gallium mononitride, Li_Ga-In_Ga associate, charge 0, spin 1, about C1 symmetry, nucleus: Ga with 4 N at 1.92 to 1.94 Å, 1.94 Å from the atom with the most spin | HSE06 | quadrupole coupling eQVzz/h of ⁶⁹Ga: 13.4 MHz | field-gradient asymmetry η: 0.56 | net spin on the atom (in its Voronoi cell): -0.006 electrons | net s spin on the atom (in its PAW sphere): -0.006 electrons | net p spin on the atom (in its PAW sphere): -0.010 electrons | net d spin on the atom (in its PAW sphere): 0.010 electrons
gaseous SiH3(NC4H8), name: (pyrrolidino)silane | G0W0@ωB97X-D3(BJ)//ωB97X-D3(BJ) | binding energy of occupied level 13 (counted from the highest, with levels of like energy grouped): 18.1 eV | binding energy of occupied level 14 (counted from the highest, with levels of like energy grouped): 19.3 eV | binding energy of occupied level 15 (counted from the highest, with levels of like energy grouped): 19.8 eV
amorphous In-Ga mixed oxide with a molar In-to-Ga ratio of 3:1, O atom (bonded to 2 In and 1 Ga; 3.31 Å from the defect) at an O vacancy with one H 3.2 Å away (charge -1; as H on metal; the missing O was bonded to 4 In; the metals nearest to the vacant site are In at 1.8 Å, In at 1.8 Å, In at 2.4 Å, In at 3.8 Å and In at 3.8 Å) | r2SCAN (remark: such values missed their lab check; a learned potential made the glass; metals trap two of the electrons, and in HSE06 such forms are almost never as stable as charge +1) | quadrupole coupling C_Q of ¹⁷O: 5.40 MHz | field-gradient asymmetry η: 0.12
hexagonal elemental ruthenium (space group P63/mmc, No. 194), interstitial-interstitial B–C complex, 96-site cell, d(B–C) = 3.51 Å, 1 host neighbor in common, CN(B–Ru) = 6, CN(C–Ru) = 6 | PBEsol on rescaled r²SCAN geometries (remark: not checked against measurements; may not be converged with the cell's size) | binding energy (positive if they attract): -0.080 eV
O vacancy near the interface of SiO2 on Si-strained Si0.75Ge0.25(001), 2.0 Å into the amorphous SiO2 from interface 1, total charge +1, reaction: among the atoms of Si-H-Si, a step that breaks Si-H and forms Si-Si and O-H | HSE06 (remark: one path at one site in one model; a more direct path may be much lower; the products have a lower arrangement; not checked against measurements) | reverse barrier: 1.75 eV
the gas-phase dissociation Ru(NH2)(hfac)(CO)2⁻ → Ru(hfac)(CO)2 + NH2⁻, hfac: hexafluoroacetylacetonato | ωB97M-V//ωB97X-D3(BJ) (remark: not checked against measurements) | dissociation energy at 0 K: 3.48 eV
hydroxylated (-111) face of monoclinic-phase ZrO2 with bridge-bonded OH at an areal density of 4.5 nm⁻², band of the Hf-O stretch of O bonded to Hf and Zr (one mode per cell) at the reacting site before the step O-H* + O-HfCl3* → (O)2HfCl2* + HCl (earlier: HfCl4 binds at O-H and loses Cl as HCl), computational cell 1.3 nm² in area | r²SCAN+rVV10 | mean length of the stretching bonds: 1.894 Å | Cartesian force constant between the bond's two atoms (along the bond): 22.6 eV/Å²
reaction Ta(N(CH3)2)5(NH2)* → Ta(HN(CH3)2)(N(CH3)2)4(NH)* on N-terminated ε-TaN(10-11) | optB88-vdW//rev-vdW-DF2 (remark: this method puts whole depositions too far uphill) | reaction energy (each species adsorbed separately): -0.20 eV